Formula  System  Method  Remark  Net Bader charge on the adsorbate [e]  Work function change on adsorption [eV]  Highest harmonic wavenumber of the adsorbate [cm-1]
HCOOH* on Mo(321) with C5H5 preadsorbed at 2.4 nm⁻²  1.67 nm² of surface per periodic cell  rev-vdW-DF2  the layer has a lower arrangement that the search missed  -1.09  0.07  3201
CO₂ adsorbed on Rh(211) already carrying 5.6 CO adsorbates per square nanometre  1.07 nm² of surface per periodic cell  rev-vdW-DF2  -  -0.01  -0.06  2339